crystal	system	functional	remark	result
polar orthorhombic (Pca21) ZrO2 with Ti on 12.5% of the cation sites	(111)-oriented film at +2% biaxial strain, single Zr28Ti4O64 special quasirandom structure, lowest unconstrained polarization-switching path found for 32 formula units	HSE06 on r2SCAN+rVV10 geometries	the polar phase is strongly distorted	computed E_gap (at the transition state) 4.8 eV
AlN:Li,Ti (2.08 and 4.17 cat%, respectively), layered hexagonal structure with the layers fixed flat	stress-free, Al45Ti2LiN48 SQS supercell, one configuration	DFT-LDA	the same calculation in HSE06 missed its lab check	computed E_gap (counting any defect levels) 1.8 eV
bilayer of MoSiGeN4 (N-Ge-N-Mo-N-Si-N from the bottom) on WSi2N4 in AbBcBbA BcCaCcB stacking	anion positions in capital letters, lowest plane first, strained to remove the lattice mismatch	HSE06 on r2SCAN+rVV10 geometries	not checked against measurements	computed E_gap 1.1 eV
polar orthorhombic (Pca21) HfO2 with Si on 3.12% of the cation sites and Sn on 3.12% of the cation sites	stress-free, Hf30SiSnO64 SQS supercell, one configuration	HSE06 on r2SCAN+rVV10 geometries	not checked against measurements	computed E_gap (counting any defect levels) 5.6 eV
antiparallel GaSe-type AlSe/SnS2 heterobilayer (AlSe on top) in AbC/AccA stacking	anion positions in capital letters, lowest plane first, strained to remove the lattice mismatch	rev-vdW-DF2 with spin-orbit coupling	not checked against measurements	computed E_gap 0.7 eV
layered hexagonal (held flat) GaN with Ca on 16.7% of the cation sites and Ti on 16.7% of the cation sites	clamped to the wurtzite phase's (0001) plane at +2% biaxial strain, one quasi-random Ga32Ca8Ti8N48 cell	HSE06 on r2SCAN+rVV10 geometries	this method missed its lab check	computed E_gap (counting any defect levels) 2.1 eV
bilayer of GaSe-type GaInS2 (S-In-Ga-S from the bottom) on PtSe2 in AbC BccB stacking	anion positions in capital letters, lowest plane first, strained to remove the lattice mismatch	HSE06 on r2SCAN+rVV10 geometries	not checked against measurements	computed E_gap 2.0 eV
Pca2₁ ZrO2 with an uncompensated oxygen-vacancy concentration of 1.56% of the O sublattice	(001) thin film, ε_biaxial = -2%, Zr32O63 supercell, coherent switching via Pbcm with oxygen passing through the cation layers	HSE06 on r2SCAN+rVV10 geometries	-	computed E_gap (at the transition state) 2.6 eV
antipolar Pbca phase of HfO2 with Al and Mo substituted on 12.5% and 6.25% of the cation sites, respectively	stress-free, Hf26Al4Mo2O64 SQS supercell, one configuration	DFT-LDA	not checked against measurements	computed E_gap (counting any defect levels) 1.8 eV
bilayer of HfSSe (S-Hf-Se from the bottom) on HfSSe (Se-Hf-S from the bottom) in AcB CaB stacking	stacking written from the bottom layer up, anion sites capitalized	HSE06 on r2SCAN+rVV10 geometries	not checked against measurements	computed E_gap 1.5 eV
polar orthorhombic (Pca21) ZrO2 with Ce on 12.5% of the cation sites	(001) film at +2% biaxial strain, one quasi-random Zr28Ce4O64 cell, lowest unconstrained path found for polarization reversal in 32 formula units	HSE06 on r2SCAN+rVV10 geometries	-	computed E_gap (at the transition state) 3.8 eV
zinc blende GaN with Zn on 25% of the cation sites and Ge on 25% of the cation sites	stress-free, one quasi-random Ga24Zn12Ge12N48 cell	HSE06 on r2SCAN+rVV10 geometries	this method missed its lab check	computed E_gap (counting any defect levels) 2.0 eV
an antiparallel bilayer of GaSe-type GaTe in AbbA CbbC stacking	sites lettered from the bottom, anions in capitals	HSE06 on r2SCAN+rVV10 geometries	not checked against measurements	computed E_gap 1.7 eV
monolayer TaOF2 in the NbOI2 structure	relaxed from a polar start	HSE06 on r2SCAN+rVV10 geometries	not checked against measurements; it has no polar well; another form is lower than the polar one	computed E_gap 1.4 eV
parallel heterobilayer of MgCl2 on GaS with AbbA CaB stacking	anion positions in capital letters, lowest plane first, strained to remove the lattice mismatch	rev-vdW-DF2 with spin-orbit coupling	not checked against measurements	computed E_gap 2.4 eV
polar orthorhombic (Pca21) Hf0.5Zr0.5O2 with N on 3.12% of the anion sites and compensating vacancies on 1.56% of the O sites	(001) film at 0% biaxial strain, one quasi-random Hf16Zr16O61N2 cell, uniform polarization reversal with oxygen crossing the cation planes, through Pbcm	HSE06 on r2SCAN+rVV10 geometries	-	computed E_gap (at the transition state) 4.1 eV
wurtzite ZnO containing 25 at.% manganese relative to total cations	zero stress, single Zn36Mn12O48 SQS, lowest-energy unconstrained switching path found, 48 f.u. reversed	HSE06 on r2SCAN+rVV10 geometries	an electronic state is unsure; a structure has almost no gap, so the k-mesh may be too coarse	computed E_gap (at the transition state) 1.1 eV
PtSe2(1L)/In2Te3(1L) stack (polar In2Te3, α-In2Se3 prototype)	PtSe2 (2×2) rotated 30° on the four-coordinate face of the polar monolayer (√3×√3), the latter strained to match and polarized toward the interface	HSE06 on r2SCAN+rVV10 geometries	not checked against measurements	computed E_gap 0.8 eV
strontium and tantalum co-doped tetragonal-phase Hf0.5Zr0.5O2 (P42/nmc), at 6.25% and 12.5% of cation sites, respectively	stress-free, Hf13Zr13Ta4Sr2O64 SQS supercell, one configuration	DFT-LDA	not checked against measurements; the tetragonal cell is distorted, and is tetragonal only on average	computed E_gap (counting any defect levels) 3.5 eV
layered hexagonal (held flat) GaN with Be on 12.5% of the cation sites and Ge on 12.5% of the cation sites	stress-free, one quasi-random Ga36Be6Ge6N48 cell	HSE06 on r2SCAN+rVV10 geometries	this method missed its lab check	computed E_gap (counting any defect levels) 2.2 eV
wurtzite GaN alloyed with Li and Ta at 16.7% and 16.7% of the cation sites, respectively	zero stress, single Ga32Li8Ta8N48 SQS, lowest-energy unconstrained switching path found, 48 f.u. reversed	HSE06 on r2SCAN+rVV10 geometries	-	computed E_gap (at the transition state) 1.4 eV
polar orthorhombic (Pca21) ZrO2 with Ge on 3.12% of the cation sites and Ce on 3.12% of the cation sites	zero stress, single Zr30GeCeO64 SQS, lowest-energy unconstrained switching path found, 32 f.u. reversed	HSE06 on r2SCAN+rVV10 geometries	-	computed E_gap (at the transition state) 4.1 eV
monoclinic P21/c HfO2 with 6.25% cation-site Ba doping and 3.12% of O sites vacant for charge compensation	in-plane lattice fixed to the polar phase's (001) plane at -2% biaxial strain, most stable orientation of this phase, one Hf30Ba2O62 special quasirandom structure	DFT (PBEsol)	not checked against measurements; the monoclinic phase is strongly distorted	computed E_gap (counting any defect levels) 3.8 eV
an SnS-type monolayer of Sn2SeTe (Sn and Se above, Sn and Te below)	relaxed from a polar start	PBEsol with spin-orbit coupling	not checked against measurements	computed E_gap 0.4 eV
AlS monolayer with the GaSe structure on polar monolayer Ga2S3 with the α-In2Se3 structure	GaSe-structured AlS on the sixfold side of the polar layer, 1×1 on 1×1 cells, polar layer strained to fit, its dipole pointing away from AlS	HSE06 on r2SCAN+rVV10 geometries	not checked against measurements	computed E_gap 2.0 eV
anatase TiO2:La,W (2 La and 1 W at Ti sites, 16-formula-unit cell)	most stable of the configurations tested, unstressed, P1 space group	DD-PBE0 on r2SCAN+rVV10 geometries	not checked against measurements	computed E_gap 3.6 eV
polar orthorhombic (Pca21) HfO2 with Gd on 6.25% of the cation sites and compensating vacancies on 1.56% of the O sites	clamped to the polar phase's (111) plane at -2% biaxial strain, in its own lowest orientation, one quasi-random Hf30Gd2O63 cell	HSE06 on r2SCAN+rVV10 geometries	not checked against measurements; 4f levels left out	computed E_gap (counting any defect levels) 4.8 eV
polar Pca2₁ phase of HfO2 with 12.5 cat.% Y and compensating vacancies on 3.12% of O sites, the Y filling adjacent cation planes perpendicular to b in turn	stress-free Hf28Y4O62 supercell, uniform polarization switching with interchange of the polar and nonpolar layers	HSE06 on r2SCAN+rVV10 geometries	-	computed E_gap (at the transition state) 5.4 eV
an antiparallel bilayer of H-WTe2 on GaS in AbbA BaB stacking	sites lettered from the bottom, anions in capitals, strained to a common lattice	r2SCAN+rVV10	not checked against measurements	computed E_gap 1.1 eV
AlN in the NaCl (B1) structure containing 8.33% strontium and 8.33% tin on the metal sites	stress-free, Al40Sr4Sn4N48 SQS supercell, one configuration	DFT (PBEsol)	the same calculation in HSE06 missed its lab check	computed E_gap (counting any defect levels) 3.0 eV
GaN in the NaCl (B1) structure containing 8.33% beryllium and 8.33% silicon on the metal sites	stress-free, Ga40Be4Si4N48 SQS supercell, one configuration	r2SCAN+rVV10	the same calculation in HSE06 missed its lab check	computed E_gap (counting any defect levels) 1.6 eV
tetragonal (P42/nmc) ZrO2 with Ca on 3.12% of the cation sites and W on 3.12% of the cation sites	stress-free, one quasi-random Zr30CaWO64 cell	HSE06 hybrid DFT	not checked against measurements	computed E_gap (counting any defect levels) 4.7 eV